V3Sb2 (R-3m): calculated and measured properties

### Density
| source | value | notes |
|---|---|---|
| expt. | 7.27 g/cm³ | Fe3Sn2 type, X-ray density, X-ray diffraction |
| r²SCAN | 7.394 g/cm³ | calculated |
| GGA-PBEsol | 7.6 g/cm³ | calculated |